DFT results

When KCo₂In₉ in P6/mmm is calculated with r²SCAN, the formation energy is -0.1 eV/atom.
When RhPo₃ in Pnma is calculated with r2SCAN+D4, the formation energy is -0.2 eV/atom.
When CsSn2F5 in Imm2 is calculated with r2SCAN+rVV10, the formation energy is -2.6 eV/atom.
When Ca2ScP2F in P-3m1 is calculated with r²SCAN, the formation energy is -2.0 eV/atom.
We ran r2SCAN+D4 on Ga(NO₂)(NO₃)₄ in C2 and found that its formation energy is -0.4 eV/atom.
We ran r²SCAN on BeB₂C₂ in Pbcm and found that its formation energy is -0.1 eV/atom.
We ran r2SCAN+D4 on silver(I) periodate in I4₁/a and found that its formation energy is -0.2 eV/atom.
We ran r2SCAN+D4 on Nb₂CSe₂ in R-3m and found that its formation energy is -0.9 eV/atom.
We ran rev-vdW-DF2 on chalcopyrite copper indium ditelluride and found that its formation energy is -0.2 eV/atom. In the lab, it shows a formation enthalpy of -0.2775 eV/atom.
We ran r2SCAN+rVV10 on LiPb3InSe5 in Cm and found that its formation energy is -0.8 eV/atom.
When magnesium telluride in P4/nmm is calculated with HSE06+D3, the formation energy is -0.9 eV/atom. In experiments on MgTe (wurtzite, P63mc), the formation enthalpy is -209.3 kJ/mol (298 K).
When Ba₂Ca(BO₃)₂ in R-3m is calculated with r²SCAN, the formation energy is -3.1 eV/atom.